First-principles data

bare MgO (100) substrate, Si atom (bonded to 2 H and 2 Cl, and to O of the surface) of intact adsorbed SiH2Cl2, adsorbed at an areal density of 0.71/nm² | r2SCAN ΔSCF on r2SCAN+rVV10 geometries (remark: its lab check passed, but had no case like this; a bond of the surface opens) | Si 2p3/2 BE (vs. E_vac of the adsorbate-free surface, one-point calibration to experiment) 106.31 eV
amorphous In-Ga-Zn-O (In:Ga:Zn = 1:3:6), O atom (neighbours Ga at 1.88 Å (which has 4 O), Ga at 1.89 Å (4 O), Ga at 2.30 Å (4 O); 5.26 Å from the defect) at an O vacancy holding one H (charge 0; as H on metal; the missing O was bonded to 1 Ga and 3 Zn; nearest metals Zn at 1.5 Å, Ga at 2.1 Å, Zn at 2.6 Å, Zn at 3.1 Å and Ga at 3.2 Å) | LAK on r2SCAN geometries (remark: not checked against measurements; a learned potential made the glass; this form is never the stable one in HSE06) | Fermi contact coupling A_iso of ¹⁷O -79.0 MHz | principal value of A(¹⁷O) with the smallest magnitude -64.0 MHz | ¹⁷O HFC tensor principal value of intermediate magnitude -64.0 MHz | principal ¹⁷O hyperfine coupling constant of largest magnitude -110 MHz
m-Hf0.5Zr0.5O2 (100) slab in vacuum (P21/c, 6 cation layers), Hf/Zr alternating plane by plane, 2×1 in-plane cell, unpassivated | LDA on r2SCAN+rVV10 geometries (remark: not checked against measurements) | E_surf (mean of both faces) 1.92 J/m^2 | energy with respect to the bulk monoclinic (P21/c) phase 547.3 meV per cation | absolute electrostatic potential energy difference between the vacuum regions on either side of the slab 0.00 eV
cyclo[CH2CH2CH2CH2CH2](ads) on Al3Sc(111), Al/Sc-terminated | detailed balance with unit sticking on r2SCAN+rVV10//rev-vdW-DF2 (remark: the same calculation in rev-vdW-DF2 missed its lab check on binding energies) | log10(k_des/s⁻¹) at 200 °C 11.5 | log10(k_des/s⁻¹) at 300 °C 12.3 | log10(k_des/s⁻¹) at 400 °C 12.8
amorphous-phase InGaZnO4, O atom (bonded to 2 Ga and 1 Zn; 3.65 Å from the defect) at interstitial H (charge +1; as a hydroxyl; nearest metals Zn at 2.3 Å, Ga at 2.5 Å, Zn at 2.6 Å, Ga at 2.7 Å and Zn at 3.4 Å) | r²SCAN (remark: such values missed their lab check; a learned potential made the glass) | ¹⁷O QCC (C_Q) 4.86 MHz | quadrupolar asymmetry parameter ηQ 0.07
molybdenum tribromide (P63/mcm) | r2SCAN+rVV10//rev-vdW-DF2 (remark: not checked against measurements; has imaginary modes; open d shells are described poorly without a U) | ΔfG at T = 200 °C, harmonic, referenced to Mo(s) + Br2(g) at p(Br2) = 1 bar -0.710 eV per atom | ΔfG at T = 300 °C, harmonic, referenced to Mo(s) + Br2(g) at p(Br2) = 1 bar -0.653 eV per atom | ΔfG at T = 400 °C, harmonic, referenced to Mo(s) + Br2(g) at p(Br2) = 1 bar -0.597 eV per atom
tetragonal (P42/nmc) Hf0.5Zr0.5O2 with Gd on 6.25% of the cation sites and compensating vacancies on 1.56% of the O sites, clamped to the polar phase's (111) plane at -1% biaxial strain, in its own lowest orientation, one quasi-random Hf15Zr15Gd2O63 cell | r2SCAN+rVV10 | average Bader charge of Gd 2.22 e | average Bader charge of Hf 2.73 e | average Bader charge of Zr 2.70 e | average Bader charge of O -1.36 e
single F-for-Mo substitution 0.6 Å under the terminating Si plane of Mo3Si(110), optimized geometry has F off its nominal site | rev-vdW-DF2 (remark: metastable, as the impurity lies lower away from the site) | height of F relative to the top atomic plane of the clean surface -0.02 Å | F displacement from the ideal lattice site 1.70 Å | distance between F and the closest Mo atom 2.16 Å | AIM atomic charge q_F -0.71 e | maximal displacement magnitude among host atoms 0.13 Å
H-covered 4H-SiC(000-1), neutral Sn atom on Si's site, 0.98 nm² cell | RPBE//r2SCAN+rVV10 (remark: r2SCAN+rVV10 missed its lab check) | segregation energy from the sixth atomic layer to the second atomic layer (negative if favourable) -0.16 eV | segregation energy from the sixth atomic layer to the fourth atomic layer (negative if favourable) 0.00 eV
diamond cubic Si (Fd-3m), S on Si's site, charge +1, spin 1/2, about C3v symmetry, nucleus: Si with 4 Si at 2.36 to 2.37 Å, 8.06 Å from the atom with the most spin, mean of 3 alike | HSE (remark: the isotropic part lacks core polarization) | isotropic hyperfine interaction with the ²⁹Si nucleus -11.4 MHz | anisotropic ²⁹Si hyperfine constant b (A∥ = a + 2b) -0.35 MHz
La-doped t-Hf0.5Zr0.5O2 (P42/nmc) with 6.25% cation substitution, 1.56% charge-compensating and 1.56% uncompensated O vacancies per O site, cell and ions relaxed to zero stress, single Hf15Zr15La2O62 SQS cell | GGA-PBEsol (remark: not checked against measurements; the tetragonal cell is distorted, and is tetragonal only on average; the atoms moved further after the cell was relaxed, which leaves some stress) | calculated energy gap (counting any defect levels) 1.13 eV
the gas-phase dissociative ionization e⁻ + YCl3(C2H4) → YCl2(C2H4)⁺ + Cl + 2 e⁻ | B2GP-PLYP-D3(BJ)//ωB97X-D3(BJ) (remark: not checked against measurements) | reaction threshold energy from thermochemistry at 0 K 11.42 eV
aqueous conversion of [Zn(CN)(H2O)5]⁺ (octahedral, singlet, ligand bound by 1 C) to [Zn(CN)(H2O)3]⁺ (tetrahedral, singlet, ligand bound by 1 C), balanced by liquid water; ligand, in any protonation state: cyanide | ωB97M-V/SMD//B3LYP-D4 with no outer waters (remark: not checked against measurements) | Gibbs energy change under standard-state conditions at 25 °C 4.3 kJ/mol
Li adatom on a free-standing 1T-PtSe2 monolayer with a nearest-neighbour Se divacancy across the layer, one vacancy in the top and one in the bottom face | r2SCAN+rVV10 (remark: this method missed its lab check; may not be converged) | transition-state energy for penetration relative to the free atom -2.11 eV | energy of the penetration transition state referenced to bulk Li -0.49 eV | energy difference between the penetration transition state and an adatom on the pristine sheet, positive if the transition state is higher -0.02 eV
amorphous In-Zn-O with In:Zn = 1:3, O atom (bonded to 4 Zn; 2.91 Å from the defect) at interstitial H (charge -1; as a hydroxyl; nearest metals Zn at 2.2 Å, Zn at 2.3 Å, Zn at 2.4 Å, Zn at 2.6 Å and In at 2.8 Å) | HSE06 on r2SCAN geometries (remark: such values missed their lab check; a learned potential made the glass; it may ionize in a larger cell; metals trap two of the electrons, and in HSE06 such forms are almost never as stable as charge +1) | ¹⁷O QCC (C_Q) -2.60 MHz
amorphous In-Ga-O with In:Ga = 1:5, nearest metal to an H on metal at interstitial H (charge -1) | r²SCAN (remark: such values missed their lab check; a learned potential made the glass; some sites include a lasting rearrangement of the glass; most sites probably have a lower form) | absolute ⁷¹Ga C_Q (mean of 8 sites where that metal is Ga) 23.9 MHz | minimum absolute ⁷¹Ga quadrupolar coupling constant C_Q among 8 sites where that atom is Ga 6.3 MHz | absolute ⁷¹Ga C_Q (highest of 8 sites where that metal is Ga) 34.0 MHz | 1σ dispersion of the absolute quadrupole coupling constant C_Q of gallium-71 over 8 sites occupied by gallium 10.1 MHz
gaseous MoBr2(CO)2⁻, doublet, anion of: dibromodicarbonylmolybdenum | ωB97X-D3(BJ) | Hirshfeld charge q(Mo) 0.31 e | Hirshfeld partial charge on each bromine atom -0.38 e | stockholder (Hirshfeld) charge on each carbon monoxide ligand -0.28 e | Hirshfeld spin density on Mo 0.73 | integrated spin density on each Br atom (Hirshfeld partitioning) 0.06 | spin population per CO ligand (Hirshfeld) 0.07
gaseous ZnCl(OPh), name: chloro(phenoxo)zinc | ωB97M-V without VV10//ωB97X-D3(BJ) | μ 0.47 D
[Ag(C2O4)(H2O)2]- (solvent: water), roughly tetrahedral, singlet, ligand bound by 2 carboxyl O; ligand, in any protonation state: oxalate | B3LYP-D4/C-PCM with 12 explicit outer waters | mean silver–carboxyl oxygen bond length 2.368 Å | ⟨r(Ag–OH2)⟩ 2.405 Å | number of H-bonds donated to outer-shell waters 4 | number of solute–outer water hydrogen bonds with the solute as acceptor 6
gas-phase dissociative ionization e⁻ + TiF4(NMe3) → TiF3(NMe3)⁺ + F + 2 e⁻ | ωB97M-V//ωB97X-D3(BJ) (remark: not checked against measurements) | reaction threshold energy from thermochemistry at 0 K 12.07 eV
anatase titania, interstitial Na atom, ground-state configuration along the migration path | GGA-PBEsol (remark: not checked against measurements) | minimum principal component of the elastic dipole tensor, charge state +1, Fermi level at the valence band maximum (positive for expansion) 5.4 eV | intermediate principal value of the force dipole tensor (elastic dipole, positive for dilation of the crystal) in the +1 charge state, EF at the valence band top 7.0 eV | most positive principal value of the elastic dipole tensor for charge state +1, Fermi level pinned at the VBM (positive for an expansive defect) 16.6 eV
bare Cu2O(111), ordered monolayer of the thiol C10H5F17S (R-SH → RS* + H*, R = 1H,1H,2H,2H-perfluorodecyl, H* on a surface anion), 1.61 molecules per nm², 1 per cell | r2SCAN+rVV10 on rev-vdW-DF2 geometries (remark: this kind of calculation missed its lab check; such changes were mostly too negative; a non-stoichiometric surface may be more stable; includes a rearrangement of the surface) | vacuum level shift ΔE_vac on coating, excluding band bending -0.45 eV
Mo(CH2CHCH2)Cp(CO)2 adsorbed on Mo(110) precovered with 1.1 (Cp) per nm², 1.75 nm² of surface per periodic cell | RPBE//rev-vdW-DF2 (remark: the same calculation in rev-vdW-DF2 missed its lab check on clean surfaces; it may split as it lands) | surface binding energy of the adsorbate, Eb (negative if bound) -2.16 eV | weakening of adsorption relative to the clean surface (positive if weaker) 0.17 eV
dissociative electron attachment to gas-phase WCl5(NCO) yielding Cl⁻ and WCl4(NCO) | B2GP-PLYP-D3(BJ)//ωB97X-D3(BJ) (remark: not checked against measurements) | reaction threshold energy from thermochemistry at 0 K -1.06 eV
isolated neutral Be–Bi diatomic system, collision: head-on, energy: CM frame, electronic state: lowest found | scalar-relativistic LDA (remark: not checked against measurements; lacks spin-orbit coupling, which matters here) | internuclear separation at closest approach for E = 1 eV 1.731 Å | internuclear separation at closest approach for E = 3 eV 1.618 Å | internuclear separation at closest approach for E = 10 eV 1.400 Å | internuclear separation at closest approach for E = 30 eV 1.134 Å | internuclear separation at closest approach for E = 100 eV 0.851 Å
α-cristobalite SiO2(101) with 4.9 single silanols per nm², band of the antisymmetric C-H stretch of CH3 bonded to N (the higher in wavenumber of 2 such; 3 modes per cell) at the reacting site before the step O-Hf(C5H5)(NMe2)2* → O-HfH(C5H5)(NMe2)* + MeN=CH2 (earlier: HfCp(NMe2)3 binds at O-H and loses NMe2 as HNMe2), 1.6 nm² cell | r2SCAN+rVV10 (remark: such values missed their lab check in r2SCAN+rVV10) | intensity-weighted harmonic frequency ΣI_iω_i/ΣI_i 3099 cm-1 | fundamental frequency in the Morse oscillator model 2966 cm-1 | harmonic frequency of the deuterated isotopologue (D replacing H) 2292 cm-1
gaseous TiH2Cl⁻, triplet, anion of: chlorodihydridotitanium | ωB97X-D3(BJ) | Hirshfeld charge q(Ti) -0.03 e | Hirshfeld partial charge on each hydrogen atom -0.28 e | Hirshfeld charge q(Cl) -0.41 e | Hirshfeld spin density on Ti 1.94 | integrated spin density on each H atom (Hirshfeld partitioning) 0.02 | Hirshfeld spin density on Cl 0.03
bcc tantalum metal, W–vacancy pair moving on the Ta sublattice, path: the lowest for long-range travel | r²SCAN (remark: the same calculation in PBEsol missed its lab check) | activation volume for migration (positive when the barrier increases with pressure) 0.8 Å3 | dE_m/dε for in-plane biaxial strain, (110) plane (ε > 0 in tension, min. over orientations) -15 meV/% | rate of change of the diffusion barrier with equibiaxial tensile strain in the (110) plane, highest value over orientations -4 meV/% | change in migration barrier per unit tensile strain, uniaxial stress along [100] -2 meV/%
amorphous In-Ga-Zn-O (In:Ga:Zn = 1:1:2), O atom (bonded to 2 In, 1 Ga and 1 Zn; 2.74 Å from the defect) at interstitial H (charge +1; as a hydroxyl; nearest metals In at 2.5 Å, Zn at 2.5 Å, Zn at 2.5 Å, Ga at 2.9 Å and In at 3.2 Å) | r²SCAN (remark: such values missed their lab check; a learned potential made the glass) | ¹⁷O QCC (C_Q) -3.54 MHz | quadrupolar asymmetry parameter ηQ 0.63
amorphous In-Ga-Zn-O (In:Ga:Zn = 2:1:2), O vacancy (charge +1; the missing O was bonded to 2 In, 1 Ga and 1 Zn; nearest metals Zn at 1.9 Å, In at 2.2 Å, Ga at 2.4 Å, In at 2.6 Å and Zn at 3.1 Å) | r²SCAN (remark: not checked against measurements; a learned potential made the glass; it may ionize in a larger cell; this form is never the stable one in HSE06) | standard deviation of the full EPR spectrum due to In, Ga and H hyperfine splittings 70.5 mT | standard deviation of the full EPR spectrum due to In, Ga and H hyperfine splittings excluding the largest-contributing nucleus 41.2 mT | spin participation number divided by the number of atoms in the cell (N ≈ 160) 0.091
GaAs (F-43m), C on As's site at the antiphase boundary on (110), after sliding sideways from the ideal structure, charge -1 | r2SCAN (VASP) (remark: not checked against measurements; the reference site may not be converged) | E_seg at the site nearest the fault plane, negative for binding 0.116 eV | ΔE_seg (most favorable site near the fault, negative = segregation favored) -0.073 eV
TaI → Ta + I (gas phase) | CCSD(T)//ωB97X-D3(BJ) (remark: not checked against measurements; includes a large, rough spin-orbit shift; a ground state's spin is unsure; an atom's spin-orbit lowering may be too small) | ΔE_diss(0 K) 2.29 eV